First-principles data

Q: What does r2SCANh give for a neutral O vacancy (site 3 of 4) in LaPO4 (space group P21/c) (24-atom cell)?
A: The calculated width of the largest electronic gap close to E$_F$ is 4.771 eV and the calculated ε(lowest unoccupied) − ε(highest occupied) is 4.771 eV.
In the lab, undoped LaPO4 (P21/c) shows a band gap of 8.7 eV.

Task: estimate the DFT-LDA result for tetragonal Cu$_7$Ag (space group #123) (remark: doubtful: it includes the strain energy of another functional's geometry).
Answer: heat of formation 0.07 eV atom⁻¹